DFT results

formula & symmetry & case & theory & remark & result \\
\hline
4H-CSi & P6$_{3}$mc, hexagonal & Cd$_\text{Si}$, 4H polytype, charge -1, spin 1/2, on the hexagonal site of Si, about C1 symmetry, nucleus: C with 4 Si at 1.87 to 1.89 Å, 2.87 Å from the atom with the most spin, mean of 2 alike & PBEsol on HSE06 geometries & - & A$_{iso}$(¹³C) 6.68 MHz; ¹³C anisotropic hyperfine parameter b (A∥ = a + 2b) 3.41 MHz; Voronoi atomic spin population ρ 0.032 electrons \\
C & Fd-3m & Mn on C's site, charge 0, spin 1/2, about D2d symmetry, nucleus: C with 4 C at 1.51 to 1.55 Å, 2.56 Å from the atom with the most spin, mean of 8 alike & HSE06 & - & A$_{iso}$(¹³C) 5.16 MHz; ¹³C anisotropic hyperfine parameter b (A∥ = a + 2b) 1.41 MHz; Voronoi atomic spin population ρ 0.004 electrons; net s-electron spin within the atom's projector augmented-wave sphere 0.001 electrons; N$_{p}$↑ − N$_{p}$↓ in the atom's PAW sphere 0.003 electrons \\
HfZrO4 & Pc & C on O's site next to Ga on Hf's site, polar orthorhombic phase, Hf and Zr in alternate (001) planes, charge 0, spin 1/2, on the O site with 2 Hf and 1 Zr at a mean 2.11 Å, about C1 symmetry, nucleus: C with 1 O at 1.44 Å, 1 Ga at 1.90 Å and 1 Zr at 2.31 Å, part of the defect and with the most spin & PBEsol on HSE06 geometries & this charge is never the stable one & A$_{iso}$(¹³C) 70.7 MHz; ¹³C anisotropic hyperfine parameter b (A∥ = a + 2b) 63.9 MHz; Voronoi atomic spin population ρ 0.700 electrons \\
monoclinic O$_{2}$Zr & P2$_{1}$/c, monoclinic & C$_\text{O}$–Cl$_\text{O}$ complex, charge 0, spin 1/2, on the O site with 4 Zr at a mean 2.21 Å and the O site with 3 Zr at a mean 2.09 Å, about C1 symmetry, nucleus: C with 4 Zr at 2.20 to 2.31 Å and 1 Cl at 2.49 Å, part of the defect and with the most spin & r²SCAN on HSE06 geometries & this charge is never the stable one; in a test radical the isotropic part was over 25% off the all-electron value & A$_{iso}$(¹³C) 79.8 MHz; ¹³C anisotropic hyperfine parameter b (A∥ = a + 2b) 58.1 MHz \\